Calculated properties

Ca2Fe2Ge2N(010) surface [C2/m, No. 12], 9.8-Å-thick slab; SevenNet-l3i5 (machine-learned potential); specific surface energy: 1.02 J/m^2
Nb5Cr4Fe(110) surface [P4/mmm, No. 123], 8.6-Å-thick slab; PET-OMat-S (machine-learned potential); specific surface energy: 2.37 J/m^2